Calculated properties

* KCd2InTeSe3 (space group Cm, No. 8): r²SCAN+D3(BJ)-ATM effective mass of electrons 0.15 m₀
* Na2Mg2SbAs (space group P4mm, No. 99), periodic 1/1 multilayer: BEEF-vdW effective mass of electrons 0.13 m₀
* MnNiPdO6 (space group P312, No. 149): rVV10 effective mass of electrons 0.88 m₀
* MgZn2SSeTe (space group P1, No. 1): DFT-PBEsol effective mass of electrons 0.14 m₀
* Rb2AsPSe6 (space group Imm2): hybrid DFT (HSE06) effective mass of electrons 0.49 m₀
* Cs4BeAs2 (space group R-3m, No. 166): DFT (r2SCAN) effective mass of electrons 0.33 m₀
* MnReGa2Si2 (space group Imma, No. 74): DFT-PBEsol (remark: doubtful: the gap is so narrow that the bands may be inverted) effective mass of electrons 0.76 m₀
* CaHgBr2 (space group R-3m, No. 166): DFT (r2SCAN) (remark: doubtful) effective mass of electrons 0.70 m₀
* Hg4AsP7 (space group P1, No. 1): hybrid DFT (HSE06) effective mass of electrons 0.28 m₀
* Be2SSe (space group I-42d): r²SCAN+D3(BJ) (remark: doubtful) effective mass of electrons 0.35 m₀
* Ba2MgBi2 (space group Cmc21): vdW-DF-cx effective mass of electrons 0.08 m₀
* Nb2Co2GaSb (space group I-42d): vdW-DF2 (remark: doubtful) effective mass of electrons 0.29 m₀
* Sc2In3GaN6 (space group C2/m, No. 12): DFT (LDA) effective mass of electrons 0.19 m₀
* Mg2CdZnS4 (space group R3m, No. 160): MGGAC effective mass of electrons 0.33 m₀
* Sr3BaS4 (space group P4/mmm, No. 123): DFT (r2SCAN) (remark: doubtful) effective mass of electrons 0.44 m₀
* NaAlSnTeSe3 (space group P1, No. 1): DFT-PBEsol effective mass of electrons 0.60 m₀
* NbFeP (space group F-43m, No. 216): DFT (r2SCAN) effective mass of electrons 0.29 m₀
* CsBaBr3 (space group I4/mcm, No. 140): DFT (LDA) effective mass of electrons 0.37 m₀
* Mg5SSe4 (space group Immm, No. 71): DFT (r2SCAN) (remark: doubtful) effective mass of electrons 0.31 m₀
* Sr2MnSO6 (space group Fm-3m, No. 225): DFT-PBEsol (remark: not the ground state) effective mass of electrons 0.38 m₀
* Zn3STeSe (space group Cc): DFT (r2SCAN) effective mass of electrons 0.14 m₀
* Au2In2S3Se (space group C2, No. 5): MS0 effective mass of electrons 0.52 m₀
* HgHCl (space group P1, No. 1): DFT (LDA) effective mass of electrons 0.53 m₀
* Ba2MgS2Cl2 (space group I4/mmm, No. 139): WC effective mass of electrons 0.83 m₀
* Bi2CrInO6 (space group R3, No. 146): DFT-PBEsol effective mass of electrons 0.75 m₀
* AlNbO4 (space group Pnc2): TPSS (remark: doubtful) effective mass of electrons 3.13 m₀
* CsKC8N6 (space group Cm, No. 8): mTASK (remark: doubtful) effective mass of electrons 5.25 m₀
* Cs4KNaAt6 (space group C2/m, No. 12): r²SCAN-L effective mass of electrons 0.31 m₀
* Zn5STe4 (space group R3m, No. 160): r²SCAN+SOC effective mass of electrons 0.15 m₀
* BaPb2SnTe4 (space group P4/mmm, No. 123): optB88-vdW effective mass of electrons 0.14 m₀
* K4CdAs2 (space group R-3m, No. 166): WC effective mass of electrons 0.23 m₀
* BiAsOS2 (space group Ima2, No. 46): DFT-PBEsol effective mass of electrons 0.31 m₀